Computed values

Na2ZnSnS4 (space group I-42m, tetragonal); DFT (r2SCAN); calculated Eg: 1.86 eV; vs measured: Na2ZnSnS4 (tetragonal, I-4): band gap = 3.1 eV
γ-CsPbI3(001) surface, film 8.8 angstroms in thickness; TASK; calculated Eg: 4.00 eV
TiPt7(100) surface (space group I4/mmm, tetragonal), film 7.8 angstroms in thickness; hybrid DFT (HSE06); calculated Eg: 0.00 eV
PtB (space group P-3m1), (10-10) surface, 13.3 Å film; MS-B86bl; calculated Eg: 0.00 eV